Simulation summary

We ran HSE06 hybrid DFT on Cl incorporated on the Te sublattice (site 6 of 6) in ordered BeHg0.5Zn1.5Te3 (Cm, monoclinic) (1 in every 18 substituted) (remark: doubtful) and found that its substitution energy is 1.26 eV.
We ran r2SCAN meta-GGA on Ba incorporated on the Ca sublattice in triclinic CaGe2O5 (1 in every 4 substituted) and found that its substitution energy is 1.21 eV.